At the LC-ωPBE-D3(BJ)/SMD//B3LYP-D4 level, the aqueous oxidation of the Si-P bond of SiH2(OH)-PH2 (a cluster model of phosphorus-doped silicon) by H2SO5 (1 mol dm⁻³ preassociated etchant, 3 further water molecules treated explicitly, oxidation in more than one elementary step) (remark: this method missed its lab check; B3LYP-D4 and ωB97M-V disagree, so the saddle may be misplaced) shows a Gibbs energy barrier at 25 °C (largest rise from the reactants or any minimum reached first) of 101.3 kJ/mol and a log10 of the Eyring rate per bond in s⁻¹ (25 °C, 1 mol/L of preassociated etchant) of -5.0. At the ωB97M-V/SMD//B3LYP-D4 level, the aqueous cleavage of the Si-C bond of Si(OH)3-CH2Si(OH)3 (a cluster model of SiC or SiCO) by water (3 further explicit waters, in pure water, associative path) (remark: this method missed its lab check; the change with temperature is unreliable) shows a Gibbs energy barrier at 80 °C (largest rise from the reactants or any minimum reached first) of 182.8 kJ/mol, a log10 of the Eyring rate per bond in s⁻¹ (80 °C, in pure water) of -14.2, a Gibbs energy barrier at 160 °C (largest rise from the reactants or any minimum reached first) of 198.9 kJ/mol and a log10 of the Eyring rate per bond in s⁻¹ (160 °C, in pure water) of -11.0. At the r²SCAN+rVV10 level, a Cl atom (bonded to Si, and to Zr of the surface; accepting an H bond from O) of intact adsorbed Si2Cl6 on monoclinic ZrO₂(1̄11) hydroxylated to 4.5 bridged OH groups/nm² (θ = 0.75 nm⁻²) (remark: partly dissociated, with a bond stretched by over 18%; a bond of the surface opens) shows a bond length Cl-Si of 2.21 Å, a bond length Cl-Zr (to the surface) of 3.15 Å, a hydrogen-bond length from H to its acceptor (accepted from O) of 2.42 Å and a height above the adsorbate-free surface's top heavy atom of 1.3 Å. According to harmonic transition-state theory on optB88-vdW//rev-vdW-DF2, the reaction Rh(EtCp)(chd)* → Rh(cyclo[CH2CHCHCHCHCH])(EtCp)* + H* on Rh(211) precovered with 1.1 (EtCp) per nm² (1.78 nm² cell, chd: 1,3-cyclohexadiene) (remark: the same calculation in rev-vdW-DF2 missed its lab check on clean surfaces' barriers; may be too fast, as any rise to the separated fragments isn't counted) has a log10 of the reaction probability per collision from the gas (300 °C, if the layer doesn't block it) of 0.0. At the r²SCAN-D4/SMD//B3LYP-D4 with 12 explicit outer waters level, the aqueous equilibrium [WO4]²⁻ + C6H5NO2 ⇌ [WO3(C6H4NO2)(OH)]²⁻ (ligand, in any protonation state: picolinate) (remark: not checked against measurements, and ωB97M-V/SMD's mean absolute error on binding constants is 2.5 log units) shows a log10 of the equilibrium constant at 25 °C of 2.7. According to HSE06, an oxygen vacancy defect in B1 MgO (net magnetization 0 μB (q = +2), 1 μB (q = +1)) has a mass-weighted displacement ΔQ between the charge states (+2/+1) of 1.42 amu^½ Å and a largest displacement of an atom between the charge states (+2/+1) of 0.09 Å. At the HSE06 ΔSCF on r²SCAN+rVV10 geometries level, an O atom (bonded to 2 H, and to Hf of the surface; donating an H bond to O) of intact adsorbed H2O on fluorinated monoclinic HfO2(001), with 7.6 bridging F per nm² (coverage 0.95 per nm²) (remark: its lab check passed, but had no case like this; one of several forms of this termination; the surface is metastable, as it has a lower form) shows a core-level O 1s binding energy (from the vacuum level of the adsorbate-free surface, calibrated to one measured line) of 540.09 eV and a core-level O 1s binding-energy shift (relative to the substrate's own line) of 3.61 eV. According to r²SCAN with half a core hole, a hydroxyl's O at interstitial H (charge +1) in amorphous In-Ga-Zn oxide (In:Ga:Zn = 4:2:3) (remark: such values missed their lab check; a learned potential made the glass; some sites aren't minima in HSE06; some sites include a lasting rearrangement of the glass) has a centroid of the O K-edge absorption (over 528 to 548 eV, with 1 eV broadening, calibrated to ZnO's measured peak, mean over the 4 sites where it's bonded to 3 In) of 539.79 eV, a shift of the onset of the O K-edge absorption (relative to the same atom without the defect, mean over 24 sites) of 1.97 eV, a shift of the onset of the O K-edge absorption (relative to the same atom without the defect, lowest of 24 sites) of 1.03 eV, a shift of the onset of the O K-edge absorption (relative to the same atom without the defect, highest of 24 sites) of 2.58 eV and a scatter (1σ) of the shift of the onset of the O K-edge absorption (over 24 sites) of 0.43 eV. According to r2SCAN, nitrogen at an interstitial site in cubic AlNi₃ [Pm3̄m, cubic] (p(N₂) = 1 bar, compound formation neglected) (remark: not checked against measurements; run without spin, though r2SCAN would give the crystal moments) has a log10 of the solubility in N atoms per host atom (400 °C) of -3.4 and a log10 of the solubility in N atoms per host atom (800 °C) of -4.0. At the r²SCAN on HSE06 geometries level, a silicon substitutional on aluminum paired with a titanium substitutional on aluminum in w-AlN (charge -1, spin 3/2, about C1 symmetry, nucleus: Al with 4 N at 1.85 to 1.91 Å, 5.24 Å from the atom with the most spin) (remark: the isotropic part lacks core polarization) shows an isotropic ²⁷Al hyperfine coupling a of 18.9 MHz and an axial ²⁷Al hyperfine coupling b (A∥ = a + 2b) of 0.84 MHz. According to r²SCAN with half a core hole, an O atom (neighbours Ga at 1.79 Å (which has 4 O), In at 2.05 Å (5 O), In at 2.22 Å (6 O)) in amorphous indium gallium zinc oxide with an atomic ratio of In:Ga:Zn = 4:1:1 (pristine, quenched model 5, 1 eV broadening, energies calibrated against the measured ZnO peak) (remark: such values missed their lab check; a learned potential made the glass) has an onset of the O K-edge absorption (where the cross-section reaches 0.25 Mb) of 531.94 eV, a centroid of the O K-edge absorption (over 528 to 548 eV) of 538.98 eV, a peak energy of the O K-edge absorption (1st of 3 peaks) of 534.0 eV, a peak energy of the O K-edge absorption (2nd of 3 peaks) of 536.7 eV and a peak energy of the O K-edge absorption (3rd of 3 peaks) of 545.1 eV. According to PBEsol on rescaled r²SCAN geometries, interstitial Cl in Nb [Im-3m] (under 1 bar each of HCl and H2, if no compound forms) (remark: not checked against measurements) has a log10 of the solubility in Cl atoms per host atom (100 °C) of -29.0, a log10 of the solubility in Cl atoms per host atom (400 °C) of -18.3 and a log10 of the solubility in Cl atoms per host atom (800 °C) of -13.2. According to r2SCAN, a free-standing 0.39 nm thick (010) film of Cu3Al [Pmmn] (with the a axis shorter than b, 3 atomic layers, both faces Al/Cu-terminated, 300 K, current along [100], by projection on atomic spheres) has a share of the ballistic conductance (layer 1 from the top, Al/Cu) of 28.4 % and a share of the ballistic conductance (layer 2 from the top, Cu) of 43.3 %. At the LAK + Landauer transport level, RuAl (CsCl-type) Σ9[11̄0](221) STGB with Ti on Ru sites (boundary loaded with 3.75 solute atoms per nm²) (remark: the same calculation in r2SCAN missed its lab check on pure metals' clean boundaries; may not be converged) shows a specific resistance added to the clean boundary's of 0.533 fΩ m², a specific resistance of 1.43 fΩ m², a mean electron reflection probability of 66.4 % and a Landauer conductance per area of 0.4629 ×10¹⁵ S/m². According to r2SCAN, Gaᵢ migration in cubic TiN [Fm3̄m, cubic] has a Bader charge of Ga (at the transition state) of 1.11 e, a magnetic moment of Ga (at the transition state) of 0 μB, a relaxation volume (at the transition state) of 22.4 Å³, a shortest Ga-N distance (at the transition state) of 1.79 Å and a shortest Ga-Ti distance (at the transition state) of 2.13 Å. At the G0W0@ωB97X-D3(BJ)//ωB97X-D3(BJ) level, gaseous GeBrI3 (name: bromotriiodogermane) shows a binding energy of occupied level 1 (counted from the highest, with levels of like energy grouped) of 9.9 eV, a binding energy of occupied level 2 (counted from the highest, with levels of like energy grouped) of 10.4 eV, a binding energy of occupied level 3 (counted from the highest, with levels of like energy grouped) of 11.1 eV, a binding energy of occupied level 4 (counted from the highest, with levels of like energy grouped) of 12.7 eV, a binding energy of occupied level 5 (counted from the highest, with levels of like energy grouped) of 13.0 eV and a binding energy of occupied level 6 (counted from the highest, with levels of like energy grouped) of 17.0 eV. According to PBEsol (partly with r²SCAN force constants) + T-matrix and Boltzmann transport, interstitial C in bixbyite In2O3 [Ia-3] (charge +4, no free-carrier scattering) (remark: the same calculation in r2SCAN missed its lab check on dopants that give free carriers; the defect's scattering is probably a little low; rough, as it's largely extrapolated to long waves) has a lattice thermal conductivity at 300 K (1e21 defects/cm³) of 3.95 W/(m K). According to r²SCAN-D4//ωB97X-D3(BJ), the vapor-phase abstraction reaction of (ethylcyclopentadienyl)dicarbonylrhodium with NH₂ to Rh(cyclo[C(CH₂CH₂)CHCHCHCH])(CO)₂ + NH₃ (remark: the same calculation in ωB97M-V missed its lab check on activation energies) has an activation enthalpy at 298 K (from separated reactants, doublet path) of 8.9 kJ/mol. According to RPBE, tetragonal RuO₂ [P4₂/mnm, tetragonal] (rutile-type structure, uniaxial tension along [100], other stresses relaxed) (remark: not checked against measurements; in r2SCAN an instability sets in before the peak) has an engineering tensile strain at the peak stress of 25 %. According to RPBE, interphase-boundary diffusion of Pb along coincidence-matched Rh(111)/Al-terminated α-Al₂O₃(0001) (commensurate 3:1 interface supercell, rotated 30°, Al₂O₃ strained -2.2%/-2.2%) (remark: the same calculation in r2SCAN missed its lab check; an idealized interface; the cell's two interfaces act on each other across the thin layer) has a segregation energy from its most stable site in bulk Rh (negative if bound) of -1.24 eV. According to r²SCAN+rVV10, the band of the C-H stretch of CH3 bonded to N (the lower in wavenumber of 2 such; 2 modes per cell) at the reacting site after the step SiMe3(NMe2) → SiMe3* + NMe2* on pristine W(110) slab (slab model with a cell area of 1.1 nm²) (remark: such values missed their lab check in r2SCAN+rVV10; the product may have lower forms) has a harmonic wavenumber of the band's lowest mode of 2863 cm-1 and a harmonic wavenumber of the band's highest mode of 2884 cm-1. According to ωB97X-D3(BJ), the transition state of the gas-phase protolysis MoH(CH3O)Cp2 + CH3OH → Mo(CH3O)2Cp2 + H2 (singlet path) has a H-H distance (forming bond) of 1.02 Å and a H-H Mayer bond order (forming bond) of 0.43. According to r²SCAN+rVV10//rev-vdW-DF2, Ir(cod)Cp adsorbed on Ir(100) (cod: 1,5-cyclooctadiene) (remark: the same calculation in rev-vdW-DF2 missed its lab check on binding energies) has a harmonic free energy of adsorption at 10 Pa (200 °C) of -0.87 eV, a harmonic free energy of adsorption at 10 Pa (300 °C) of -0.60 eV and a harmonic free energy of adsorption at 10 Pa (400 °C) of -0.32 eV. According to LAK with a full core hole on r²SCAN geometries, an O atom (neighbours Ga at 1.89 Å (which has 4 O), Ga at 1.91 Å (5 O), Ga at 1.98 Å (5 O), Zn at 2.12 Å (4 O); 3.74 Å from the defect) at an O vacancy (charge +2; the missing O was bonded to 2 Ga and 1 Zn; nearest metals Zn at 2.2 Å, Ga at 2.9 Å, Ga at 3.4 Å, Ga at 3.4 Å and Zn at 3.4 Å) in amorphous Ga-Zn mixed oxide with a molar Ga-to-Zn ratio of 2:1 (spectral broadening 1 eV, measured ZnO peak used as the energy calibration standard) (remark: such values missed their lab check; a learned potential made the glass; includes a lasting rearrangement of the glass) has an onset of the O K-edge absorption (where the cross-section reaches 0.25 Mb) of 532.89 eV, a centroid of the O K-edge absorption (over 528 to 548 eV) of 539.12 eV, a peak energy of the O K-edge absorption (1st of 4 peaks) of 535.1 eV, a peak energy of the O K-edge absorption (2nd of 4 peaks) of 537.3 eV, a peak energy of the O K-edge absorption (3rd of 4 peaks) of 540.1 eV and a peak energy of the O K-edge absorption (4th of 4 peaks) of 542.1 eV.